Calculated properties

C3Cr2Nb2Si (P3m1, trigonal) was studied in DFT-LDA, where its density of states within about 0.4 eV of the Fermi level equals 0.765 states/eV per atom, its spin polarisation near the Fermi level equals 25.99 % and its largest spin moment on one atom equals 1.512 μB. The (100) surface of Co4Pt3 (I4/mmm) (6.6 Å film) was studied in MACE-MPA-0 (machine-learned potential), where its surface energy equals 2.08 J/m2. S-site As (site 1 of 3) in hexagonal gallium(III) sulfide (P6_1, hexagonal) (1 in 18) was studied in PET-OMat-S+D3(BJ) (machine-learned potential), where its substitution energy equals 1.99 eV. FInSe (C2/m, monoclinic) was studied in r²SCAN+D3(BJ), where its computed smallest direct gap equals 1.758 eV. Within PET-OMat-S (machine-learned potential), W5Ag3 (Immm) is found to have a shear modulus (Hill average) of 58.69 GPa, a Young's modulus (Hill average) of 160.6 GPa, a Poisson's ratio (Hill average) of 0.368, a longitudinal speed of sound in a polycrystal of 4.247 km/s, a transverse speed of sound in a polycrystal of 1.940 km/s and an elastic Debye temperature of 255.5 K. Within r²SCAN+D3(BJ), the (11-20) facet of Mg2PbS3 (P-3m1, trigonal) (9.5 Å film) (remark: doubtful: it includes the strain energy of another functional's geometry) is found to have a surface energy of 0.90 J/m2. A neutral missing Ti atom in Cu2Ga2HfNi2Ti (P-4m2, tetragonal) (32-atom cell) was studied in SG4, where its density of states within about 0.4 eV of the Fermi level equals 0.508 states/eV per atom. A (10-10) film of Sr2LaAg6 (about 14 Å thick ({11-20} on the underlying hexagonal axes)) was studied in r2SCAN meta-GGA, where its density of states within about 0.2 eV of the Fermi level equals 0.525 states/eV per atom. Within DFT (PBEsol), the (110) facet of GaMnRuTa (F-43m, cubic) (6.4 Å film) is found to have a surface energy of 2.40 J/m2. CuGaSn (R-3m) was studied in DFT (PBEsol) (remark: without LO-TO splitting), where its highest zone-center phonon frequency equals 185 cm-1. Within PET-OMat-S (machine-learned potential), the (10-10) surface of Y2PdAs2 (P63mc) (11.0 Å film) is found to have a surface energy of 1.36 J/m2. Co2MoTi3 (P4/mmm, tetragonal) was studied in r2SCAN meta-GGA, where its density of states within about 0.2 eV of the Fermi level equals 0.857 states/eV per atom. A neutral vanadium self-interstitial in Al2Cl8V (C2/c, monoclinic) (44-atom cell) was studied in sX-LDA, where its computed widest gap near the Fermi level equals 1.780 eV, its computed gap between filled and empty levels equals 1.780 eV, its net spin moment of the cell equals 11 μB and its largest spin moment on one atom equals 2.745 μB. The (001) surface of Ba2Cu4Zn5 (C2/m) (18.7 Å film) was studied in HSE06 hybrid DFT (remark: doubtful: it includes the strain energy of another functional's geometry), where its surface energy equals 0.66 J/m2. Within r2SCAN meta-GGA, the (110) facet of LuS3Y (Cmcm, orthorhombic) (3.6 Å film) is found to have a surface energy of 0.95 J/m2. GaHf4Zn (P4/mcc, tetragonal) was studied in r2SCAN meta-GGA, where its density of states within about 0.4 eV of the Fermi level equals 1.031 states/eV per atom. Within N12, the (001) surface of ScInZnSe3 (P21/m) (9.7 Å film) is found to have an electron affinity of 3.62 eV. Within DFT (PBEsol), the (110) surface of Zr2Co3Si4 (Cmce) (9.6 Å film) is found to have a work function of 4.44 eV. Within MACE-MPA-0 (machine-learned potential), In-site Pb in Ga3InIr4La2 (P-4m2, tetragonal) (1 in 4) is found to have a substitution energy of 0.81 eV. The (100) facet of MgC2 (magnesium acetylide) (P4_2/mnm, tetragonal) (7.8 Å film) was studied in HISS, where its electron affinity equals 3.38 eV. Within r²SCAN+D3(BJ)-ATM, a sheet of GeInS3 (C2/m, monoclinic) (2 layers) is found to have a cleavage energy of 0.24 J/m2. A (110) film of Ru2SiW (about 8 Å thick (on the ordered crystal's own axes), with Fe for the outermost Ru) was studied in HSE06 hybrid DFT, where its density of states within about 0.2 eV of the Fermi level equals 0.314 states/eV per atom, its spin polarisation near the Fermi level equals -3.13 % and its largest spin moment on one atom equals 2.812 μB. A neutral missing Te atom in Nb2Se3Te (P-6m2, hexagonal) (36-atom cell) was studied in r²SCAN+D3(BJ), where its mean outward shift of the defect site's first shell of neighbours equals 0.581 Å and its largest shift of a host atom equals 1.848 Å. The (110) surface of Ca4AuSnN2 (Amm2) (5.7 Å film) was studied in HSE06 hybrid DFT, where its electron affinity equals 2.31 eV. The (010) facet of double perovskite InO6ReSr2 (11.5 Å film) was studied in DFT (PBEsol), where its largest spin moment on one atom equals 1.168 μB. A neutral missing Zn atom (site 2 of 4) in Ca3SrZn8 (P3m1, trigonal) (36-atom cell, from the pure elements) was studied in r2SCAN meta-GGA, where its formation energy equals 1.50 eV. Within PBEsol+DMFT, CuO (I4/m) is found to have a largest lasting moment of a d shell in the paramagnet of 0.850 μB and a largest instantaneous moment of a d shell of 0.941 μB. The (100) surface of KSrBr3 (Cmcm) (8.8 Å film) was studied in HISS+SOC, where its electron affinity equals 2.26 eV. Ge substituting for Ga in Hf3Ta2Ga3 (P63/mcm) (1 in 12) was studied in DFT-LDA, where its density of states within about 0.4 eV of the Fermi level equals 0.534 states/eV per atom. Within HSE06 hybrid DFT, the (100) facet of ZnTa2O6 (zinc tantalate) (Imm2, orthorhombic) (5.6 Å film) is found to have an ionization energy of 7.87 eV. Sn-site Pb in a sheet of HfPtSe6Sn (1 in 4) was studied in DFT (PBEsol), where its electron affinity equals 5.26 eV. Si-site Al (site 1 of 4) in C3Si2Ti (Cm, monoclinic) (1 in 16) was studied in DFT-LDA, where its computed widest gap near the Fermi level equals 1.262 eV and its computed gap between filled and empty levels equals 0.071 eV.